[HSEsol] Al1 As1 B1 Sb1(11-20) surface in R3m, film thickness 3.8 Å: IP = 5.76 eV
[LDA] Cs1 I1 K1 N1 O8 in I-4m2: cell volume per atom = 16.4 Å3/atom
[PBEsol] Ag1 Co1 Cu1 in P3m1 (remark: not the ground state): E_form = 0.30 eV/atom
[r2SCAN+SOC] Mo1 N2 W1 in Pmc21, neutral missing Mo atom (V_Mo), supercell of 32 atoms: DOS within ~0.4 eV of EF = 0.359 states/eV per atom
[PBE] C4 Nb3 Zr1 in R-3m, substitutional Hf impurity at the Nb site (Hf_Nb) (site 2 of 2), sublattice concentration 1/12: DOS within ~0.4 eV of EF = 0.335 states/eV per atom
[PBE] Cd1 Mg1 O3 Zn1 in P-3m1, substitutional Ga impurity at the Cd site (Ga_Cd), 25% Ga doping (remark: doubtful): net μ_spin per cell = 0.184 μB, maximum local spin moment = 0.050 μB
[PBEsol] zirconium monobromide (ZrBr) in R-3m: avg. Fermi velocity vF = 1.989 10⁵ m/s
[PET-OMat-S (machine-learned potential)] As1 Ga1 In1 P1(11-20) surface in P3m1, film thickness 8.1 Å: specific surface energy = 0.48 J m⁻²
[r2SCAN] Ag4In7Bi in Amm2, Cd substituting for In (site 2 of 5), 3.57% Cd (remark: doubtful): DOS within ~0.4 eV of EF = 0.333 states/eV per atom
[PBE+D3(BJ)] Ga5 In1 Se6, free-standing 2D crystal (remark: doubtful): IP = 5.81 eV
[PBE] Ga3AlO6 in Cm, Si substituting for Ga (site 2 of 3), 1 in 9: ΔE_sub = -0.67 eV
[PET-MAD-S 1.6 (machine-learned potential)] wurtzite silicon carbide(10-10) surface, H-passivated thin film, t = 13.4 Å: surface energy referenced to the bulk and molecular H2 = 0.086 J m⁻²
[r2SCAN+rVV10] Pt1 Se2 Te2 Ti1 in Pm, neutral interstitial Ti (Ti_i), 24-atom supercell, referenced to the pure elements (remark: doubtful: it includes the strain energy of another functional's geometry): ΔEf = -0.77 eV
[WC] Ge3 N8 Si3 in C2, neutral missing Si atom (V_Si) (site 1 of 2), supercell of 28 atoms: net μ_spin per cell = 4 μB, maximum local spin moment = 0.620 μB
[PBE] NaLiO8Cl2 in Amm2 (remark: doubtful: the cell and its end members may not have kept one structure): enthalpy of mixing ΔH_mix from the Cmcm end members NaO4Cl and LiO4Cl = 14.43 meV atom⁻¹
[PBEsol] As1 Eu1 P1 Zn2(11-20) surface in P3m1, film thickness 6.1 Å (remark: doubtful): DOS within ~0.2 eV of EF = 1.046 states/eV per atom
[LDA] Al1 In3 N6 Sc2 in C2/m: E_form = -0.99 eV/atom
[r2SCAN+rVV10] BaPbRuSnO6 in I-4: net magnetic moment μ = 0.20 μ_B/atom
[PBEsol] lanthanum aluminate (LaAlO3) in Imma, substitutional Ca impurity at the La site (Ca_La), 25% Ca doping (remark: doubtful): net μ_spin per cell = 0.129 μB, maximum local spin moment = 0.014 μB
[PBE] A15 Ta3Sn, substitutional Ti impurity at the Ta site (Ti_Ta), sublattice concentration 1/24: lattice parameter a = 5.318 angstrom, ⟨dNN⟩ (dopant site, 14-fold coordination) = 3.094 angstrom, relative change in volume per atom = -0.165 %
[PBEsol] AlGaN2 in P4/mmm: highest phonon frequency at q = 0 for the cell used in the calculation = 641.3 1/cm, enthalpy of mixing ΔH_mix from the Fm-3m end members AlN and GaN = 35.33 meV atom⁻¹
[PBEsol] Ga2Al3As5 in P1, neutral Al vacancy (site 3 of 3), 30-atom cell, from the pure elements: ΔEf = 3.72 eV
[PET-OMAD-S (machine-learned potential)] Ga2 Li3(0001) surface in R-3m, film thickness 13.8 Å: specific surface energy = 1.77 J m⁻²
[r2SCAN] Pb2 Se1 Te1(11-20) surface in R-3m, film thickness 9.0 Å: conduction band minimum below the vacuum level = 3.67 eV